Simulation summary

gallium lead bismuth oxide (GaPb2BiO6) (Fm-3m) | SevenNet-l3i5 (machine-learned potential) | softest optical mode frequency at q = 0 (negative if unstable) -197.3 cm-1
ordered PbSe0.25S0.75 (Pm-3m) | MACE-MPA-0 (machine-learned potential) | softest optical mode frequency at q = 0 (negative if unstable) -35.47 cm-1
ordered Cd0.5Hg0.5S (R3m) | r2SCAN+D4 | softest optical mode frequency at q = 0 (negative if unstable) 28.25 cm-1
ordered Mg0.5Zn0.5Se (P3m1), -0.8% biaxial strain in the (0001) plane | PET-OMAD-S+D3(BJ) (machine-learned potential) | softest optical mode frequency at q = 0 (negative if unstable) 41.96 cm-1